Calculated properties

With r²SCAN, we obtain for a Nb atom occupying a Fe lattice site (Nb_{Fe}) in CsCl-type iron monoaluminide (1 out of 16) (remark: doubtful) a DOS within ~0.4 eV of EF of 0.497 states/eV per atom, a spin polarization near the Fermi level of -53.02 %, a M_tot per cell of 20.52 Bohr magnetons and a max. atomic spin moment ms of 2.500 Bohr magnetons. Calculations on a neutral missing Ca atom (v_{Ca}) in antiperovskite Ca₃TlN (40-atom simulation cell) with HSE06 yield a DOS within ~0.4 eV of EF of 0.526 states/eV per atom. With AM05, we obtain for tetragonal MnPd₁₄Ga in #123 a DOS within ~0.4 eV of EF of 1.212 states/eV per atom, a spin polarization near the Fermi level of 3.45 % and a max. atomic spin moment ms of 3.795 Bohr magnetons. Calculations on a P atom occupying a N lattice site (P_{N}) in epsilon-tricobalt nitride (1 out of 6) with r²SCAN yield a DOS within ~0.4 eV of EF of 0.840 states/eV per atom, a spin polarization near the Fermi level of -57.95 %, a M_tot per cell of 22.64 Bohr magnetons and a max. atomic spin moment ms of 1.399 Bohr magnetons. With HSE06, we obtain for a Hf atom occupying a Nb lattice site (Hf_{Nb}) (16-fold site) in rhombohedral Be₃Nb in #166 (1 out of 12) (remark: doubtful: the average over energy may be far from the value at the Fermi level itself, and can even change the other way) a DOS within ~0.4 eV of EF of 0.216 states/eV per atom. Calculations on Nb substituting for Ta in Ta3Mn in Pm-3n (1 in 24) with BEEF-vdW yield a DOS within ~0.4 eV of EF of 1.087 states/eV per atom. With MGGAC, we obtain for a P atom occupying a C lattice site (P_{C}) (site 2 of 6) in trigonal HfNb₇C₆Si₂ in #156 (doped with 16.7% phosphorus) a DOS within ~0.4 eV of EF of 0.394 states/eV per atom. Calculations on a vanadium atom occupying a Nb lattice site (site 1 of 2) in hexagonal columbium carbide in #194 (1 out of 24) with HISS yield a DOS within ~0.4 eV of EF of 0.315 states/eV per atom. Calculations on neutral interstitial H (Hᵢ) in tetragonal Zr₃In₂Al in #123 (24-atom simulation cell) with r²SCAN yield a DOS within ~0.4 eV of EF of 0.580 states/eV per atom. Calculations on a Ta atom occupying a W lattice site (Ta_{W}) (next to 6 Ti and 8 W) in rhombohedral Ti₂W₅ in #166 (doped with 2.86% tantalum) with MS-B86bl yield a DOS within ~0.4 eV of EF of 0.858 states/eV per atom. Calculations on a neutral missing As atom (v_{As}) in rhombohedral Co₃NiAs₃S₅ in #146 (24-atom simulation cell) with GGA-PBEsol yield a DOS within ~0.4 eV of EF of 0.465 states/eV per atom, a spin polarization near the Fermi level of 2.38 %, a M_tot per cell of 0.527 Bohr magnetons and a max. atomic spin moment ms of 0.340 Bohr magnetons. With GGA-PBEsol, we obtain for cubic TiCo₄Cu in #216 a DOS within ~0.4 eV of EF of 1.223 states/eV per atom, a spin polarization near the Fermi level of -51.89 % and a max. atomic spin moment ms of 1.133 Bohr magnetons. With HSE06, we obtain for triclinic Hf₂Nb₇C₆ in #1 a DOS within ~0.4 eV of EF of 0.233 states/eV per atom. Calculations on PdF5 in C2/c with rVV10 yield a DOS within ~0.4 eV of EF of 0.911 states/eV per atom. With GGA-PBEsol, we obtain for a Ni atom occupying a Fe lattice site (Ni_{Fe}) in cubic Ta₂CrFe in #225 (1 out of 8) a DOS within ~0.4 eV of EF of 0.693 states/eV per atom, a spin polarization near the Fermi level of 2.69 %, a M_tot per cell of 1.318 Bohr magnetons and a max. atomic spin moment ms of 0.446 Bohr magnetons. With r²SCAN+rVV10, we obtain for Pd3Au12In in P4/mmm a DOS within ~0.4 eV of EF of 0.287 states/eV per atom.